Al<sub>8</sub>Cu<sub>3</sub>Ag<sub>2</sub> [Cmmm, No. 65]
functional: MACE-MPA-0 (machine-learned potential)
E<sub>f</sub>: -0.07 eV per atom

Pt<sub>4</sub>ZrS<sub>5</sub>Se<sub>5</sub> [Cm, No. 8], isolated sheet, layer count 1
functional: rVV10
E<sub>f</sub>: -0.51 eV per atom

Al<sub>8</sub>RuFe<sub>3</sub>Ti<sub>4</sub> [P-43m, No. 215]
functional: MACE-MPA-0+D3(BJ) (machine-learned potential)
E<sub>f</sub>: -0.39 eV per atom

BiInMg [F-43m, No. 216]
functional: WC
remark: doubtful: it includes the strain energy of another functional's geometry
E<sub>f</sub>: -0.08 eV per atom

Ba<sub>6</sub>PN<sub>2</sub> [C2/m, No. 12]
functional: HSE06
remark: doubtful: it includes the strain energy of another functional's geometry
E<sub>f</sub>: -0.57 eV per atom

Al<sub>2</sub>Co<sub>4</sub>ScZr [P4/mmm, No. 123]
functional: PBEsol
E<sub>f</sub>: -0.45 eV per atom

Ag3PO3 [R3c]
functional: r²SCAN+D4
E<sub>f</sub>: -1.01 eV per atom

Y5Sc3C2N2S4 [Cm]
functional: HSE06
E<sub>f</sub>: -1.76 eV per atom